Computed values

crystal  space group  system  functional  remark  total magnetic moment per atom [μB/atom]
VMoF6  R-3, rhombohedral  under uniaxial strain of +2.25% in the [11-20] direction  PBEsol+SOC  -  0.62
TaWCo4  Cmmm, orthorhombic  -  PBEsol  -  0.39
Cs2PuCl6 (dicesium hexachloroplutonate)  P-3m1, trigonal  biaxially strained by +2.4% in the (11-20) plane, cell otherwise fixed  PBE0  -  0.44
Sr2Mn2OTe2F2  I4/mmm, tetragonal  under uniaxial strain of -1.5% in the [110] direction  EV93  -  0.00
Ce2O2S  P-3m1, trigonal  same cell size and shape as Sm2O2S  PBEsol  -  0.38
Nb4Co5Ir3  P2/m, monoclinic  -  r2SCAN  -  0.70
ScMnAsO  P4/nmm, tetragonal  -  r2SCAN  -  0.94
DyHBr2  P6_3/mmc, hexagonal  -  HSE06+D3(BJ)  -  1.25
LaNiMnGe2  F222  -  r2SCAN  -  0.82
CuCrO2 (cuprous chromite)  Cmcm, orthorhombic  under an applied pressure of 4.5 GPa  PBEsol  -  0.00
MnOs2Al3  Cmmm, orthorhombic  -  HISS  -  0.00
wolframite nickel tungstate  -  biaxially strained by -1.5% in the (100) plane  HSE06  not the ground state  0.33